First-principles data

ordered In0.25Ga0.25Al0.5Sb (Amm2) by r²SCAN -> calculated Eg 0.47 eV
Ta3V2W (Cmmm) by MS1 -> density of electronic states g(E) within roughly 0.2 eV on either side of the Fermi level 1.310 states/eV per atom
MgZnCdSSe2 (Cc) by PBEsol -> bulk modulus B0 57 GPa
Cd2HgMgSe4 (Pmm2), on the lattice of Cd2HgMgS4 by r²SCAN (remark: without LO-TO splitting) -> highest Γ-point phonon frequency 358 cm^-1